DFT results

Ba<sub>2</sub>GeSe<sub>4</sub>Sn, nanosheet | HSE06@PBE | calculated smallest direct gap: 0.660 eV
cubic ordered Si<sub>0.5</sub>Sn<sub>0.5</sub> [F-43m] | r2SCAN meta-GGA | volume: 27.2 Å^3/atom
Hf<sub>3</sub>S<sub>3</sub>Se<sub>5</sub>Ta, nanosheet | DFT-LDA | vacuum work function: 5.32 eV
SnS2O6 [Pa-3] | GGA-PBE | electron band mass: 0.35 m0
tetragonal Li<sub>2</sub>NbSe<sub>2</sub> [P-4m2], P-4m2 atomic arrangement with 67% mixed pairs | GGA-PBEsol | volume: 20.6 Å^3/atom
hexagonal CN<sub>4</sub>Ta<sub>2</sub>W<sub>3</sub> [P-6m2], biaxially strained by +1% in the (11-20) plane | GGA-PBEsol | N(E) within ~0.2 eV of E<sub>F</sub>: 0.398 states/eV per atom | E(ε) − E(0): 4.918 meV/atom | mean in-plane stress (negative in compression): 7.729 GPa
tetragonal lithium indate, biaxially strained by +1.5% in the (001) plane | MACE-MPA-0+D3(BJ) (machine-learned potential) | volume: 11.1 Å^3/atom
niobium(IV) selenide, nanosheet, uniaxially strained in-plane by +2.4%, normal to a shortest lattice vector | rSCAN | vacuum work function: 5.72 eV